{"formula": "Mn3HgS3Te", "sg": "Pmm2", "case": "on the lattice of Mg3HgS3Te", "xc": "r2SCAN", "magnetization M [μ_B/atom]": 1.88}
{"formula": "BaYCuSe3", "sg": "No. 63", "xc": "PET-MAD-S 1.6 (machine-learned potential)", "V/N [Å3/atom]": 26.0}